First-principles data

r²SCAN+rVV10 gives Cs2PaSeI5 (I4mm) an electrons per atom (filled shells, Cs 5p) of 6.0, a band centre from the valence band top (filled shells, Cs 5p) of -7.73 eV, an electrons per atom (filled shells, Pa 6d) of 2.9, an electrons per atom (filled shells, Pa 5f) of 1.7, a band centre from the valence band top (filled shells, Pa 5f) of -0.90 eV and an electrons per atom (filled shells, Se 4p) of 4.4. r2SCAN meta-GGA gives the Sr-Au-Ga-Sn compound Sr₂Au₃GaSn₄ (P4̄m2) a plasma frequency of 4.34 eV, a rms Fermi velocity of 7.06 ×10⁵ m/s, a resistivity times mean free path of 20.0 ×10⁻¹⁶ Ω m², a lowest plasma frequency of 2.88 eV, a highest plasma frequency of 4.91 eV and a resistivity times mean free path along best axis of 16.2 ×10⁻¹⁶ Ω m². r2SCAN meta-GGA gives NaLiPbF₆ (sodium lithium lead fluoride) (P3̄1c) a shear modulus of 18.3 GPa, a Young's modulus of 46.6 GPa, a Poisson ratio of 0.28, a density of 4.83 g/cm³, a hydrostatic bulk modulus of 32.8 GPa and a universal anisotropy index of 0.57. r2SCAN meta-GGA predicts that Y₃Ga₂Ge₃ (yttrium gallium germanide) (I4cm) has a colour CIELAB (L*) of 78, a colour CIELAB (a*) of 2, a colour CIELAB (b*) of 1 and a colour CIELAB (C*) of 2. r2SCAN meta-GGA predicts that Rb₂BaMgF₆ (rubidium barium magnesium fluoride) (P2₁/c) has a mean Bader basin volume (Rb) of 25.8 Å³, a mean Bader basin volume (Ba) of 23.8 Å³, a mean Bader basin volume (Mg) of 4.5 Å³ and a mean Bader basin volume (F) of 16.6 Å³. r²SCAN+rVV10 predicts that C₁₈H₁₀N₄O₄Zn (P1̄) has an electrons per atom (filled shells, N 2p) of 3.6, a band centre from the valence band top (filled shells, N 2p) of -4.24 eV, an electrons per atom (filled shells, H 1s) of 0.7 and a band centre from the valence band top (filled shells, H 1s) of -5.84 eV. r2SCAN meta-GGA gives CaCuGa5 (P4/mmm) a quadrupole coupling size (Cu) of 1.68 MHz and a highest NQR line (Cu) of 0.840 MHz. r²SCAN+rVV10 predicts that the La-Y-Au-Bi compound LaYAu₂Bi₄ (P4mm) has a formation energy of -0.7 eV/atom. r2SCAN meta-GGA predicts that Sc₄GeCBi (Cmcm) has an interband ε2 (0.5 eV) of 19, an interband ε2 (0.75 eV) of 20, an interband ε2 (1 eV) of 20, an interband ε2 (1.25 eV) of 14, an interband ε2 (1.5 eV) of 13 and an interband ε2 (2 eV) of 15. r2SCAN meta-GGA gives Nb₅Sn₂Ge (niobium tin germanide) (I4/mcm) a unscreened plasma energy of free electrons of 3.10 eV, a least unscreened plasma energy over polarisations of 2.90 eV, a lowest plasmon of 19.08 eV, a sunlight absorbed by an opaque piece of 43 %, a daylight through a 10 nm film of 22 % and a width of hyperbolic range of 0.00 eV. r²SCAN+U shifted to the HSE06 gap gives Ca2CoVO6 (P21/m) a refractive index at 589 nm (at 21° from a) of 2.69, a refractive index at 589 nm (at 21° from c) of 2.72 and a refractive index at 589 nm (along b) of 2.91. r²SCAN+rVV10 gives Tl₂MnGeSe₄ (I4̄2m) a band centre from the valence band top (filled shells, Ge 4s) of -9.58 eV, an electrons per atom (filled shells, Ge 4p) of 2.3, an electrons per atom (filled shells, Se 4p) of 4.6 and a band centre from the valence band top (filled shells, Se 4p) of -2.41 eV. r2SCAN meta-GGA predicts that the Mg-Ti-Pt-Zn compound MgTiPtZn (F4̄3m) has a mean Bader charge (Mg) of 1.60 e, a mean Bader charge (Ti) of 1.41 e, a mean Bader charge (Pt) of -2.46 e and a mean Bader charge (Zn) of -0.55 e. r2SCAN meta-GGA gives the Cr-Ni-Rh compound Cr₂Ni₃Rh₃ (Pmmm) a width of hyperbolic range of 0.00 eV and a mean interband ε2 from 800 to 2500 nm of 47. r²SCAN+U predicts that MnFeO₃ (manganese iron oxide) (Ibca) has a nearest neighbours (Mn–O) of 1.87 Å and a nearest neighbours (Fe–O) of 1.95 Å. r²SCAN+rVV10 gives La₃Y₂ScTe₆ (lanthanum yttrium scandium telluride) (C2/m) a shear modulus of 25.3 GPa, a Young's modulus of 67.1 GPa, a Poisson ratio of 0.33, a density of 6.36 g/cm³, a hydrostatic bulk modulus of 64.5 GPa and a universal anisotropy index of 6.5.